compound; system; method; remark; result
gallium zinc oxide (amorphous, 5 Ga per 1 Zn); "O atom (bonded to 3 Ga; 3.77 Å from the defect) at interstitial H (charge -1; as a hydroxyl; nearest metals Ga at 2.4 Å, Ga at 2.6 Å, Zn at 2.6 Å, Ga at 2.7 Å and Zn at 2.9 Å)"; LAK on r²SCAN geometries; "such values missed their lab check; a learned potential made the glass; metals trap two of the electrons; includes a lasting rearrangement of the glass"; C_Q(¹⁷O) 5.79 MHz
indium gallium oxide (amorphous, 3 In per 1 Ga); O atom (bonded to 2 In and 1 Ga at 1.82 to 2.14 Å), defect-free, melt-quenched sample 8; HSE06 on r²SCAN geometries; "such values missed their lab check; a learned potential made the glass"; C_Q(¹⁷O) 5.95 MHz
indium gallium oxide (amorphous, 1 In per 2 Ga); "O atom (bonded to 3 Ga; 2.60 Å from the defect) at interstitial H (charge -1; as a hydroxyl; nearest metals Ga at 2.4 Å, Ga at 2.6 Å, In at 2.7 Å, Ga at 2.9 Å and In at 2.9 Å)"; r2SCAN; "such values missed their lab check; a learned potential made the glass; metals trap two of the electrons, and in HSE06 such forms are almost never as stable as charge +1; includes a lasting rearrangement of the glass"; "C_Q(¹⁷O) 6.07 MHz; electric field gradient asymmetry parameter 0.19"
amorphous Ga-Zn oxide (Ga:Zn = 1:2); "O atom (bonded to 2 Ga and 1 Zn; 2.89 Å from the defect) at interstitial H (charge +1; as a hydroxyl; nearest metals Zn at 2.5 Å, Zn at 2.5 Å, Zn at 2.5 Å, Zn at 2.8 Å and Zn at 2.8 Å)"; HSE06 on r²SCAN geometries; "such values missed their lab check; a learned potential made the glass"; C_Q(¹⁷O) 5.83 MHz
a-In–Ga–Zn–O with cation ratio In:Ga:Zn = 1:4:1; "O atom (neighbours Ga at 1.86 Å (which has 4 O), Ga at 1.96 Å (3 O), In at 2.14 Å (6 O); 2.28 Å from the defect) at an O vacancy (charge 0; the missing O was bonded to 3 Ga; nearest metals Ga at 1.2 Å, Ga at 1.7 Å, Ga at 3.0 Å, Zn at 3.1 Å and Ga at 3.5 Å)"; LAK on r²SCAN geometries; "such values missed their lab check; a learned potential made the glass"; "C_Q(¹⁷O) 5.17 MHz; electric field gradient asymmetry parameter 0.68"
indium gallium oxide (amorphous, 1 In per 5 Ga); "O atom (bonded to 3 Ga; 2.23 Å from the defect) at an O vacancy holding one H (charge -1; as H on metal; the missing O was bonded to 1 In and 2 Ga; nearest metals Ga at 1.6 Å, In at 1.7 Å, Ga at 2.2 Å, Ga at 3.3 Å and In at 3.4 Å)"; r2SCAN; "such values missed their lab check; a learned potential made the glass; metals trap two of the electrons, and in HSE06 such forms are almost never as stable as charge +1; includes a lasting rearrangement of the glass"; "C_Q(¹⁷O) 4.71 MHz; electric field gradient asymmetry parameter 0.43"
a-In–Ga–Zn–O with cation ratio In:Ga:Zn = 2:3:1; "O atom (bonded to 3 In and 1 Zn; 3.00 Å from the defect) at interstitial H (charge +1; as a hydroxyl; nearest metals Ga at 2.6 Å, Zn at 2.6 Å, In at 2.7 Å, In at 2.7 Å and In at 2.7 Å)"; HSE06 on r²SCAN geometries; "such values missed their lab check; a learned potential made the glass; the structure isn't a minimum in HSE06; includes a lasting rearrangement of the glass"; C_Q(¹⁷O) -2.17 MHz
indium zinc oxide (amorphous, 1 In per 5 Zn); "O atom (bonded to 3 Zn; to 4 Zn without the defect; 2.44 Å from the defect) at an O vacancy (charge 0; the missing O was bonded to 4 Zn; nearest metals Zn at 1.6 Å, Zn at 1.8 Å, Zn at 1.8 Å, Zn at 2.2 Å and Zn at 2.7 Å)"; HSE06 on r²SCAN geometries; "such values missed their lab check; a learned potential made the glass; it may ionize in a larger cell; the sign means little, as η is near 1"; C_Q(¹⁷O) -2.94 MHz
a-In–Ga–Zn–O with cation ratio In:Ga:Zn = 2:1:3; O atom (bonded to 2 In and 2 Zn at 1.98 to 2.35 Å), defect-free, melt-quenched sample 7; HSE06 on r²SCAN geometries; "such values missed their lab check; a learned potential made the glass"; C_Q(¹⁷O) 2.34 MHz
a-In–Ga–Zn–O with cation ratio In:Ga:Zn = 3:1:1; "O atom (bonded to 4 In; 3.44 Å from the defect) at interstitial H (charge +1; as a hydroxyl; nearest metals In at 2.3 Å, In at 2.6 Å, In at 2.7 Å, In at 2.9 Å and In at 3.3 Å)"; LAK on r²SCAN geometries; "such values missed their lab check; a learned potential made the glass; includes a lasting rearrangement of the glass"; C_Q(¹⁷O) 2.00 MHz
indium zinc oxide (amorphous, 5 In per 1 Zn); O atom (bonded to 4 In at 2.05 to 2.30 Å), defect-free, melt-quenched sample 3; HSE06 on r²SCAN geometries; "such values missed their lab check; a learned potential made the glass"; C_Q(¹⁷O) 2.33 MHz
amorphous In-Ga-Zn oxide (In:Ga:Zn = 10:1:1); "O atom (bonded to 3 In; 3.70 Å from the defect) at interstitial H (charge -1; as H on metal; nearest metals In at 1.9 Å, In at 2.1 Å, Ga at 2.3 Å, Ga at 2.6 Å and In at 2.8 Å)"; LAK on r²SCAN geometries; "such values missed their lab check; a learned potential made the glass; usually not the lowest form at this charge"; C_Q(¹⁷O) -3.16 MHz
indium zinc oxide (amorphous, 2 In per 1 Zn); "O atom (bonded to 2 In and 2 Zn; 2.96 Å from the defect) at an O vacancy with one H 3.3 Å away (charge -1; as H on metal; the missing O was bonded to 3 In and 1 Zn; the metals nearest to the vacant site are In at 1.8 Å, In at 1.9 Å, In at 2.0 Å, In at 3.4 Å and In at 3.5 Å)"; r2SCAN; "such values missed their lab check; a learned potential made the glass; metals trap two of the electrons, and in HSE06 such forms are almost never as stable as charge +1; the sign means little, as η is near 1"; "C_Q(¹⁷O) 2.77 MHz; electric field gradient asymmetry parameter 1"
amorphous Ga2O3; "O atom (bonded to 3 Ga; 2.85 Å from the defect) at interstitial H (charge -1; as a hydroxyl; nearest metals Ga at 2.5 Å, Ga at 2.6 Å, Ga at 2.9 Å, Ga at 3.2 Å and Ga at 3.2 Å)"; LAK on r²SCAN geometries; "such values missed their lab check; a learned potential made the glass; it may ionize in a larger cell; metals trap two of the electrons"; C_Q(¹⁷O) 4.52 MHz
a-In–Ga–Zn–O with cation ratio In:Ga:Zn = 1:1:2; "O atom (bonded to 1 In, 1 Ga and 2 Zn; 3.27 Å from the defect) at interstitial H (charge +1; as a hydroxyl; nearest metals Zn at 2.4 Å, Zn at 2.4 Å, Zn at 2.5 Å, In at 2.7 Å and Zn at 2.8 Å)"; r2SCAN; "such values missed their lab check; a learned potential made the glass; includes a lasting rearrangement of the glass"; "C_Q(¹⁷O) 3.42 MHz; electric field gradient asymmetry parameter 0.37"
indium gallium oxide (amorphous, 2 In per 1 Ga); O atom (bonded to 3 In and 1 Ga at 1.92 to 2.24 Å), defect-free, melt-quenched sample 3; r2SCAN; "such values missed their lab check; a learned potential made the glass"; "C_Q(¹⁷O) 2.03 MHz; electric field gradient asymmetry parameter 0.51"
a-In–Ga–Zn–O with cation ratio In:Ga:Zn = 1:2:1; O atom (bonded to 2 Ga and 1 Zn at 1.78 to 1.89 Å), defect-free, melt-quenched sample 7; r2SCAN; "such values missed their lab check; a learned potential made the glass"; "C_Q(¹⁷O) 4.75 MHz; electric field gradient asymmetry parameter 0.67"
low-density a-InGaZnO4 (ρ = 5.53 g/cm³); "O atom (bonded to 1 Ga and 2 Zn; 2.27 Å from the defect) at an O vacancy with one H 4.3 Å away (charge +1; as H on metal; the missing O was bonded to 3 Ga and 1 Zn; the metals nearest to the vacant site are Ga at 2.1 Å, Zn at 2.2 Å, Ga at 2.4 Å, Ga at 2.5 Å and Ga at 3.1 Å)"; r2SCAN; "such values missed their lab check; a learned potential made the glass; the structure isn't a minimum in HSE06"; "C_Q(¹⁷O) 4.67 MHz; electric field gradient asymmetry parameter 0.29"
gallium zinc oxide (amorphous, 2 Ga per 1 Zn); "O atom (bonded to 2 Ga and 1 Zn; 2.93 Å from the defect) at interstitial H (charge +1; as a hydroxyl; nearest metals Ga at 2.4 Å, Zn at 2.5 Å, Ga at 2.5 Å, Ga at 2.6 Å and Zn at 3.3 Å)"; LAK on r²SCAN geometries; "such values missed their lab check; a learned potential made the glass"; C_Q(¹⁷O) 5.00 MHz
amorphous Ga-Zn oxide (Ga:Zn = 1:1); O atom (bonded to 2 Ga and 1 Zn at 1.81 to 2.06 Å), defect-free, quenched sample 3; HSE06 on r²SCAN geometries; "such values missed their lab check; a learned potential made the glass"; C_Q(¹⁷O) 4.86 MHz
a-In–Ga–Zn–O with cation ratio In:Ga:Zn = 1:3:6; "O atom (bonded to 1 Ga and 2 Zn; 2.95 Å from the defect) at interstitial H (charge -1; as H on metal; nearest metals Ga at 1.6 Å, Ga at 2.0 Å, Ga at 2.9 Å, In at 3.0 Å and Zn at 3.3 Å)"; LAK on r²SCAN geometries; "such values missed their lab check; a learned potential made the glass; usually not the lowest form at this charge"; C_Q(¹⁷O) 3.59 MHz
a-In–Ga–Zn–O with cation ratio In:Ga:Zn = 5:1:3; "O atom (bonded to 1 In, 1 Ga and 1 Zn; 2.99 Å from the defect) at interstitial H (charge -1; as a hydroxyl; nearest metals Zn at 2.6 Å, In at 2.6 Å, Ga at 2.6 Å, Zn at 2.6 Å and Ga at 2.7 Å)"; HSE06 on r²SCAN geometries; "such values missed their lab check; a learned potential made the glass; it may ionize in a larger cell; metals trap two of the electrons, and in HSE06 such forms are almost never as stable as charge +1; includes a lasting rearrangement of the glass"; C_Q(¹⁷O) 5.33 MHz
amorphous In-Ga-Zn oxide (In:Ga:Zn = 1:3:2); "O atom (bonded to 1 Ga and 2 Zn; 2.34 Å from the defect) at interstitial H (charge -1; as H on metal; nearest metals Zn at 1.6 Å, Ga at 1.9 Å, Ga at 2.7 Å, Zn at 2.7 Å and Zn at 3.6 Å)"; r2SCAN; "such values missed their lab check; a learned potential made the glass; usually not the lowest form at this charge"; "C_Q(¹⁷O) 5.50 MHz; electric field gradient asymmetry parameter 0.18"
a-In–Ga–Zn–O with cation ratio In:Ga:Zn = 5:1:6; "O atom (bonded to 1 In and 2 Zn; 3.54 Å from the defect) at interstitial H (charge +1; as a hydroxyl; nearest metals In at 2.6 Å, In at 2.6 Å, Zn at 2.7 Å, Zn at 2.7 Å and In at 3.0 Å)"; r2SCAN; "such values missed their lab check; a learned potential made the glass"; "C_Q(¹⁷O) 3.86 MHz; electric field gradient asymmetry parameter 0.51"
gallium zinc oxide (amorphous, 1 Ga per 5 Zn); "O atom (neighbours Ga at 1.83 Å (which has 4 O), Zn at 2.04 Å (4 O), Zn at 2.08 Å (4 O), Zn at 2.23 Å (5 O); 3.88 Å from the defect) at an O vacancy (charge +2; the missing O was bonded to 4 Zn; nearest metals Zn at 1.6 Å, Zn at 1.9 Å, Zn at 2.2 Å, Zn at 2.5 Å and Zn at 3.1 Å)"; HSE06 on r²SCAN geometries; "such values missed their lab check; a learned potential made the glass; includes a lasting rearrangement of the glass; the sign means little, as η is near 1"; "C_Q(¹⁷O) 2.91 MHz; electric field gradient asymmetry parameter 0.93"
indium gallium oxide (amorphous, 1 In per 1 Ga); O atom (bonded to 1 In and 2 Ga at 1.81 to 2.14 Å), defect-free, melt-quenched sample 5; HSE06 on r²SCAN geometries; "such values missed their lab check; a learned potential made the glass"; C_Q(¹⁷O) 5.19 MHz
a-In–Ga–Zn–O with cation ratio In:Ga:Zn = 3:1:2; "O atom (bonded to 3 In and 1 Zn; 3.79 Å from the defect) at interstitial H (charge -1; as a hydroxyl; nearest metals Ga at 2.3 Å, In at 2.6 Å, In at 2.8 Å, In at 2.8 Å and Ga at 3.0 Å)"; HSE06 on r²SCAN geometries; "such values missed their lab check; a learned potential made the glass; it may ionize in a larger cell; metals trap two of the electrons, and in HSE06 such forms are almost never as stable as charge +1"; C_Q(¹⁷O) -2.76 MHz
indium zinc oxide (amorphous, 1 In per 2 Zn); O atom (bonded to 2 In and 2 Zn at 1.98 to 2.23 Å), defect-free, melt-quenched sample 6; HSE06 on r²SCAN geometries; "such values missed their lab check; a learned potential made the glass"; C_Q(¹⁷O) 4.63 MHz
a-In–Ga–Zn–O with cation ratio In:Ga:Zn = 1:1:4; "O atom (bonded to 1 In and 3 Zn; 3.05 Å from the defect) at an O vacancy holding one H (charge +1; as H on metal; the missing O was bonded to 1 In and 2 Zn; nearest metals Zn at 1.7 Å, Zn at 1.7 Å, Zn at 2.8 Å, In at 3.0 Å and In at 3.3 Å)"; LAK on r²SCAN geometries; "such values missed their lab check; a learned potential made the glass; includes a lasting rearrangement of the glass"; C_Q(¹⁷O) 1.15 MHz
a-In–Ga–Zn–O with cation ratio In:Ga:Zn = 4:1:1; "O atom (bonded to 2 In, 1 Ga and 1 Zn; 3.66 Å from the defect) at an O vacancy holding one H (charge -1; as H on metal; the missing O was bonded to 2 In, 1 Ga and 1 Zn; nearest metals Zn at 2.0 Å, In at 2.2 Å, In at 2.3 Å, Ga at 2.5 Å and Ga at 3.3 Å)"; HSE06 on r²SCAN geometries; "such values missed their lab check; a learned potential made the glass; it may ionize in a larger cell; metals trap two of the electrons, and in HSE06 such forms are almost never as stable as charge +1"; C_Q(¹⁷O) -1.96 MHz